Calculated properties

Al1 In1 O3 in C2/m by DFT (PBEsol) -> formation energy -2.29 eV atom⁻¹